DFT results

optB88-vdW run on Mn₂CoSn [F4̄3m, No. 216], -2.4% [111] uniaxial strain finished: D(E) averaged from about 0.2 eV below to about 0.2 eV above E_F = 1.343 states/eV per atom, mean magnitude of the group velocity on the Fermi surface = 2.004 10⁵ m/s, spin polarization around the Fermi energy = -54.61 %, maximum local spin moment = 3.093 μB
HSE03+SOC run on La₂C [P3̄m1, No. 164], with the lattice vectors of Y₂C finished: D(E) averaged from about 0.2 eV below to about 0.2 eV above E_F = 0.362 states/eV per atom, mean magnitude of the group velocity on the Fermi surface = 3.177 10⁵ m/s
mBEEF run on Mg2MoPt3 [P4/mmm] finished: D(E) averaged from about 0.2 eV below to about 0.2 eV above E_F = 0.392 states/eV per atom
LDA run on Pd₂Fe₇ [P3̄1m, No. 162], with the lattice vectors of Co₂Fe₇ finished: D(E) averaged from about 0.2 eV below to about 0.2 eV above E_F = 1.455 states/eV per atom, spin polarization around the Fermi energy = 2.93 %, maximum local spin moment = 0.679 μB
PBEsol run on NbMoPd [P4/nmm, No. 129], -2% (001) biaxial strain finished: D(E) averaged from about 0.2 eV below to about 0.2 eV above E_F = 0.656 states/eV per atom, total energy per atom referenced to zero strain = 12.71 meV per atom, average in-plane stress (tensile positive) = -6.330 GPa
PBEsol run on Y₂LaNi [P4mm, No. 99] finished: D(E) averaged from about 0.2 eV below to about 0.2 eV above E_F = 1.508 states/eV per atom, mean magnitude of the group velocity on the Fermi surface = 2.525 10⁵ m/s, Hill-averaged shear modulus G_H = 15.24 GPa, Hill-averaged Young's modulus = 41.41 GPa, C11 = 86.04 GPa, C12 = 32.52 GPa
r2SCAN+D3(BJ)-ATM+SOC run on Mg₄PdCu [I422, No. 97] (remark: doubtful) finished: D(E) averaged from about 0.2 eV below to about 0.2 eV above E_F = 0.426 states/eV per atom
vdW-DF3-opt1 run on Si₄GeSn₃ [Pmm2, No. 25], +1.6% biaxial strain parallel to (010), zero out-of-plane strain finished: D(E) averaged from about 0.2 eV below to about 0.2 eV above E_F = 0.044 states/eV per atom
HSE06 run on Sr₂SnGaSi [Pm, No. 6] finished: D(E) averaged from about 0.2 eV below to about 0.2 eV above E_F = 0.330 states/eV per atom, Hill-averaged shear modulus G_H = 29.33 GPa, Hill-averaged Young's modulus = 70.74 GPa, isotropic Poisson ratio (VRH) = 0.206, polycrystalline longitudinal sound velocity = 4.127 km/s, polycrystalline transverse sound velocity = 2.511 km/s
SG4 run on L12 Pt₃In finished: D(E) averaged from about 0.2 eV below to about 0.2 eV above E_F = 0.751 states/eV per atom, mean magnitude of the group velocity on the Fermi surface = 3.923 10⁵ m/s
HSE06 run on TaNbWSi₆ [Fmm2, No. 42] finished: D(E) averaged from about 0.2 eV below to about 0.2 eV above E_F = 0.213 states/eV per atom
r2SCAN run on Hf₂Zr₂P [P3̄m1, No. 164] finished: D(E) averaged from about 0.2 eV below to about 0.2 eV above E_F = 0.842 states/eV per atom
LDA+U run on Ti₂CO [R3m, No. 160] finished: D(E) averaged from about 0.2 eV below to about 0.2 eV above E_F = 0.178 states/eV per atom, mean magnitude of the group velocity on the Fermi surface = 2.728 10⁵ m/s
optB86b-vdW run on IrRhIn2 [P4/mmm] finished: D(E) averaged from about 0.2 eV below to about 0.2 eV above E_F = 0.445 states/eV per atom, mean magnitude of the group velocity on the Fermi surface = 4.804 10⁵ m/s
r2SCAN+SOC run on Hf₂AlSi₂ [Immm, No. 71], +0.8% (010) biaxial strain finished: D(E) averaged from about 0.2 eV below to about 0.2 eV above E_F = 0.388 states/eV per atom, total energy per atom referenced to zero strain = 1.774 meV per atom, average in-plane stress (tensile positive) = 2.076 GPa
HSE06+D3(BJ) run on 2H-tantalum(IV) sulfide, +3% (0001) biaxial strain finished: D(E) averaged from about 0.2 eV below to about 0.2 eV above E_F = 0.675 states/eV per atom, total energy per atom referenced to zero strain = 28.86 meV per atom, average in-plane stress (tensile positive) = 8.246 GPa